Simulation summary

La3 Lu1 O9 Sc2 (P3m1); PBEsol; effective mass of electrons: 1.84 m_0
C22H32Se4 (P-1); r2SCAN+D3(BJ) (remark: doubtful); effective mass of electrons: 5.81 m_0
Al1 B2 Ga1 P4 (P3m1); PBEsol (remark: doubtful: the gap is so narrow that the bands may be inverted); effective mass of electrons: 0.40 m_0
In2 Mg1 O6 Sn1 (P-3m1); MS2; effective mass of electrons: 0.15 m_0
B1 In3 N8 Y4 (P3m1), under 2.5 GPa pressure; HLE17; effective mass of electrons: 0.12 m_0
Ca1 O6 Pd2 Sr1 (Amm2), -2.4% uniaxial deformation along [010]; LAK (remark: doubtful); effective mass of electrons: 1.39 m_0
lithium aluminum selenide (I-42d), -2.4% uniaxial deformation along [100]; PBEsol; effective mass of electrons: 0.35 m_0
Al3 Ga1 P4 S12 Se4 (P1), ε_biax = -0.5% in the (001) plane; r2SCAN; effective mass of electrons: 0.81 m_0
C5FeS5 (C2/c); r2SCAN; effective mass of electrons: 3.14 m_0
Ta4Os2NiPdSn4 (I-4); r2SCAN+rVV10; effective mass of electrons: 0.67 m_0
selenium monosulfide (P1), ε_biax = +3% in the (001) plane; GLLB-SC (remark: doubtful); effective mass of electrons: 1.29 m_0
CdGe2O2Cl2 (C2/m); rev-vdW-DF2; effective mass of electrons: 0.57 m_0
C10H22MnN4O16P4 (P-1), under 2.5 GPa pressure; rVV10 (remark: doubtful); effective mass of electrons: 5.85 m_0
Ca3 Mg1 Mo4 O16 (C2), shear strain of +3% between the [001] and [010] directions; r2SCAN (remark: doubtful); effective mass of electrons: 5.14 m_0
Ca1 Ga1 N1 O1 (Pca2_1); PBEsol; effective mass of electrons: 0.31 m_0
BaBi2Ga2O7 (R32); r2SCAN; effective mass of electrons: 0.91 m_0
Ga1 In3 Se3 Te1 (R3m); TM; effective mass of electrons: 0.11 m_0
C6H4Te4 (P2_1/c); r2SCAN+D3(BJ); effective mass of electrons: 0.88 m_0
Mg2Hg3Te5 (I-4m2), -0.8% biaxial strain in the (001) plane; PBEsol (remark: doubtful: the gap is so narrow that the bands may be inverted); effective mass of electrons: 0.03 m_0
Al1 B2 Ga2 N5 (R3m); r2SCAN; effective mass of electrons: 0.42 m_0
ordered Sc0.6Al0.4N (I-4m2), keeping the Sc3Ga2N5 lattice; PBEsol; effective mass of electrons: 0.85 m_0
Ca4 O10 Ti3 (I4/mmm), under 20 GPa pressure; r2SCAN; effective mass of electrons: 0.58 m_0
C16H10ZnN4O2 (P-1), under 6 GPa pressure; rVV10 (remark: doubtful); effective mass of electrons: 4.00 m_0
α-cristobalite silicon dioxide; GLLB-SC; effective mass of electrons: 0.58 m_0; vs experiment: SiO2 (amorphous): electron mass = 0.5 m_e (film, tunnelling effective mass, thermally grown thin oxide, Fowler-Nordheim tunnelling)
O9 Si4 Sn1 (C2), under 3 GPa pressure; PBEsol (remark: doubtful); effective mass of electrons: 1.51 m_0
Mg1 Se3 Si1 (C2/c); PBEsol; effective mass of electrons: 0.21 m_0
n-decane (C10H22), under 1.5 GPa pressure; rVV10; effective mass of electrons: 0.79 m_0
Cr1 Li1 Se2 (R-3m); LDA (remark: doubtful); effective mass of electrons: 0.81 m_0
C2H2N4O12 (P21/c); HSE06+D3(BJ); effective mass of electrons: 6.72 m_0
Cr1 Na1 Te2 (P-3m1); MGGAC; effective mass of electrons: 0.67 m_0
O6 Sc1 Sn2 Ta1 (Fm-3m); HSE06; effective mass of electrons: 0.26 m_0
gallium antimonate (C2/m); PBEsol; effective mass of electrons: 0.22 m_0